First-principles data

At the BEEF-vdW level, Mg3MnN3 (No. 63) shows a largest spin moment on one atom of 1.768 μB.

According to DFT-HSE06, the (100) Ca2CuFeO3S surface (No. 129) (9.4 Å thin film) has a largest spin moment on one atom of 4.038 μB.

At the optB88-vdW+U level, ZnMn2SnO6 (No. 146) shows a largest spin moment on one atom of 4.446 μB.

At the DFT (LDA) level, A-gadolinium sesquioxide shows a largest spin moment on one atom of 6.870 μB.

At the r2SCAN+D3(BJ) level, hafnium substituting for bismuth (site 1 of 3) in Bi3InSe6 (No. 8) (site fraction 1/9) shows a largest spin moment on one atom of 0.107 μB.

According to DFT-r2SCAN, a neutral vacancy on the arsenic sublattice in Ga2PAs (No. 115) (supercell size: 32 atoms) has a largest spin moment on one atom of 0.088 μB.

According to DFT-HSE06, the (10-10) Rb2LiCrI6 surface (No. 164) (6.8 Å thin film) has a largest spin moment on one atom of 3.290 μB.

According to DFT-PBEsol, the (010) Ta2VO6 surface (No. 12) (7.4 Å thin film) has a largest spin moment on one atom of 2.149 μB.

At the HSE12s level, an isolated sheet of InCrS3 (No. 36) (1-layer-thick film) shows a largest spin moment on one atom of 3.058 μB.

At the vdW-DF2 level, an isolated sheet of TlCrO2Cl2 (No. 25) (2-layer-thick film) shows a largest spin moment on one atom of 2.767 μB.

At the r2SCAN+D3(BJ)-ATM level, VSiO3 (No. 15) (remark: not the ground state) shows a largest spin moment on one atom of 2.434 μB.

At the DFT-PBEsol level, NaTbS2 (No. 166) shows a largest spin moment on one atom of 5.863 μB.